{"formula": "vacant As site near the interface of Al2O3 with As-terminated GaAs(001)", "case": "6.5 Å into the GaAs from interface 1, the upper As-terminated (001) face of GaAs against Al2O3, at a site bonded to 4 Ga", "xc": "HSE06", "remark": "one site in one model; not converged with the cell's size; this method missed its lab check", "(+1/-1) charge transition level above the VBM of GaAs [eV]": 0.70, "trap level (+1/-1) below E_C of GaAs [eV]": 0.55, "thermodynamic charge-state transition energy (+1/-1) measured from the valence band top of amorphous Al2O3 [eV]": 4.64, "E_C − E_t (+1/-1, a-Al2O3) [eV]": 0.80}